compound & method & remark & n-type Schottky barrier height [eV] & p-type Schottky barrier height [eV] \\
\hline
MgIn/InGaAs2(001) stack & r2SCAN with HSE06 band edges & this method failed its lab check & -0.53 & 1.05 \\